Calculated properties

fluorine interstitial defect in amorphous In-Ga-Zn oxide of metal composition In:Ga:Zn = 1:3:2, charge -1, as a fluoride ion, with F bonded to Ga at 1.97 Å, Ga at 2.20 Å
functional: DFT (r2SCAN)
remark: a learned potential made the glass
highest local vibrational mode frequency of the defect (harmonic, frozen host): 330 cm-1
Bader charge on that F atom: -0.81 e

a-In-Ga-O (In:Ga = 2:1) containing an O_i defect, charge -2, as an oxide ion, with O bonded to Ga at 1.86 Å, In at 2.04 Å, In at 2.19 Å
functional: DFT (r2SCAN)
remark: a learned potential made the glass
highest local vibrational mode frequency of the defect (harmonic, frozen host): 635 cm-1
Bader charge on that O atom: -1.28 e

oxygen interstitial defect in amorphous In-Ga-Zn oxide of metal composition In:Ga:Zn = 1:3:6, charge -2, as an oxide ion, with O bonded to Ga at 1.83 Å, Ga at 1.99 Å, In at 2.14 Å
functional: DFT (r2SCAN)
remark: a learned potential made the glass
highest local vibrational mode frequency of the defect (harmonic, frozen host): 668 cm-1
Bader charge on that O atom: -1.33 e

chlorine substituting for oxygen in amorphous indium gallium zinc oxide (In:Ga:Zn = 1:1:4), charge +1, as a chloride ion, with Cl bonded to Zn at 2.28 Å, Zn at 2.57 Å, In at 2.91 Å
functional: DFT (r2SCAN)
remark: a learned potential made the glass
highest local vibrational mode frequency of the defect (harmonic, frozen host): 274 cm-1
Bader charge on that Cl atom: -0.68 e

F_O defect in melt-quenched amorphous InGaZnO4 (quench rate: 270 K/ps), charge +1, as a fluoride ion, with F bonded to Ga at 1.93 Å, In at 2.14 Å
functional: DFT (r2SCAN)
remark: a learned potential made the glass
highest local vibrational mode frequency of the defect (harmonic, frozen host): 483 cm-1
Bader charge on that F atom: -0.80 e

fluorine substituting for oxygen in amorphous indium gallium oxide with In:Ga = 1:1, charge +1, as a fluoride ion, with F bonded to Ga at 1.87 Å, In at 2.19 Å
functional: DFT (r2SCAN)
remark: a learned potential made the glass
highest local vibrational mode frequency of the defect (harmonic, frozen host): 482 cm-1
Bader charge on that F atom: -0.79 e

interstitial O in amorphous Ga2O3, charge -2, as an oxide ion, with O bonded to Ga at 1.88 Å, Ga at 1.89 Å, Ga at 2.01 Å
functional: DFT (r2SCAN)
remark: a learned potential made the glass
highest local vibrational mode frequency of the defect (harmonic, frozen host): 592 cm-1
Bader charge on that O atom: -1.34 e

fluorine interstitial defect in amorphous In-Ga-Zn oxide of metal composition In:Ga:Zn = 5:1:3, charge -1, as a fluoride ion, with F bonded to Ga at 2.10 Å, In at 2.33 Å, Zn at 2.35 Å, In at 2.48 Å
functional: DFT (r2SCAN)
remark: a learned potential made the glass
highest local vibrational mode frequency of the defect (harmonic, frozen host): 351 cm-1
Bader charge on that F atom: -0.82 e